PBEsol run on (001)-oriented epsilon-Cu3Sn surface (space group Pmmn, #59), 9.6 Å slab finished: E_surf = 0.98 J m-2
r2SCAN+rVV10 run on Ni2Ge3O8 (space group C2/m), (110) surface, 14.6 Å film finished: E_surf = 1.59 J m-2
WC run on (100)-oriented orthorhombic Ca2GeP2 surface (space group Cmc21, #36), 5.7 Å slab (remark: doubtful: it includes the strain energy of another functional's geometry) finished: E_surf = 0.85 J m-2
r2SCAN run on (010)-oriented monoclinic ordered Cd0.8Zn0.2Te surface (space group Cm, #8), 9.0 Å slab finished: E_surf = 0.26 J m-2
HSE06 run on (100)-oriented tetragonal MoTa4 surface (space group I4/m, #87), 10.9 Å slab (remark: doubtful: it includes the strain energy of another functional's geometry) finished: E_surf = 3.14 J m-2
LDA run on (101)-oriented tetragonal BMo4Si surface (space group P4/mcc, #124), 7.4 Å slab (remark: doubtful: it includes the strain energy of another functional's geometry) finished: E_surf = 3.05 J m-2
SevenNet-0 (machine-learned potential) run on Sr2MgZn (space group R3m), (11-20) surface, 7.1 Å film finished: E_surf = 0.36 J m-2
r2SCAN+D4 run on (100)-oriented tetragonal Ac2MgO4 surface (space group I4/mmm, #139), 5.9 Å slab finished: E_surf = 1.51 J m-2
r2SCAN run on delafossite CuAlO2 (space group R-3m), (11-20) surface, 7.1 Å film finished: E_surf = 1.57 J m-2
PBEsol run on WTi3O8 (space group Immm), (001) surface, 10.0 Å film (remark: doubtful) finished: E_surf = 0.61 J m-2
MACE-MPA-0 (machine-learned potential) run on YScO4 (space group Cm), (010) surface, 7.1 Å film finished: E_surf = 1.08 J m-2
TM run on (100)-oriented tetragonal AgAl3 surface (space group P4/nmm, #129), 7.2 Å slab (remark: doubtful: it includes the strain energy of another functional's geometry) finished: E_surf = 1.31 J m-2
BEEF-vdW run on (110)-oriented tetragonal AuGeLa2 surface (space group P4/mmm, #123), 7.7 Å slab (remark: doubtful: it includes the strain energy of another functional's geometry) finished: E_surf = 0.73 J m-2
r2SCAN run on Sr2CdAs2 (space group Cmc21), (100) surface, 4.4 Å film finished: E_surf = 0.82 J m-2
r2SCAN run on monoclinic BeP2 (beryllium diphosphide) (space group P21/c, #14), (001) facet, 3.4 Å slab finished: E_surf = 0.84 J m-2
MACE-MPA-0 (machine-learned potential) run on (11-20)-oriented hexagonal PRbZn surface (space group P-6m2, #187), 8.1 Å slab finished: E_surf = 0.42 J m-2
PBEsol run on Li2CN2 (space group I4/mmm), (100) surface, 7.3 Å film finished: E_surf = 0.39 J m-2
PBEsol run on (101)-oriented tetragonal GaMg4Sn5 surface (space group P4/mmm, #123), 9.9 Å slab finished: E_surf = 0.64 J m-2
GAM run on (110)-oriented orthorhombic HgS3Zn2 surface (space group Cmc21, #36), 7.6 Å slab (remark: doubtful: it includes the strain energy of another functional's geometry) finished: E_surf = 0.26 J m-2
r2SCAN+SOC run on (010)-oriented monoclinic AlGaN4Sc2 surface (space group C2/m, #12), 7.7 Å slab (remark: doubtful: it includes the strain energy of another functional's geometry) finished: E_surf = 2.67 J m-2
HSE06 run on (10-10)-oriented hexagonal AlAu2Hf surface (space group P63/mmc, #194), 11.4 Å slab (remark: doubtful: it includes the strain energy of another functional's geometry) finished: E_surf = 1.87 J m-2
LDA run on In4GaP4As (space group Imm2), (100) surface, 6.2 Å film (remark: doubtful: it includes the strain energy of another functional's geometry) finished: E_surf = 0.82 J m-2
LDA run on (101)-oriented tetragonal Al5Pt4Rh surface (space group P4/m, #83), 11.3 Å slab (remark: doubtful: it includes the strain energy of another functional's geometry) finished: E_surf = 2.03 J m-2
PBEsol run on ZrO2 (space group C2/m), (010) surface, 7.4 Å film finished: E_surf = 1.42 J m-2; vs experimental value: ZrO2 (amorphous): mean surface energy 0.7 J/m² (surface enthalpy, derived from experimental data)
r2SCAN run on (100)-oriented tetragonal FeLaMnSi2 surface (space group I-4m2, #119), 7.9 Å slab finished: E_surf = 1.58 J m-2
r2SCAN run on (110)-oriented tetragonal GaIn2Te3 surface (space group I4/mmm, #139), 9.1 Å slab finished: E_surf = 0.21 J m-2
PBEsol+SOC run on (010)-oriented orthorhombic AlLa2Si surface (space group Amm2, #38), 9.0 Å slab finished: E_surf = 1.19 J m-2
PET-OMat-S (machine-learned potential) run on (100)-oriented tetragonal AlCu4 surface (space group I4/m, #87), 8.6 Å slab finished: E_surf = 1.70 J m-2
HSE06 run on (11-20)-oriented hexagonal BaGa surface (space group P63/mmc, #194), 16.8 Å slab (remark: doubtful: it includes the strain energy of another functional's geometry) finished: E_surf = 0.55 J m-2
vdW-DF3-opt2 run on (100)-oriented monoclinic C5NbZr5 surface (space group C2/m, #12), 14.7 Å slab (remark: doubtful: it includes the strain energy of another functional's geometry) finished: E_surf = 3.75 J m-2
r2SCAN run on (110)-oriented tetragonal Sc4Y surface (space group I4/m, #87), 5.2 Å slab finished: E_surf = 1.32 J m-2
PBEsol run on LaPtAuAl2 (space group P4/nmm), (100) surface, 8.7 Å film finished: E_surf = 1.32 J m-2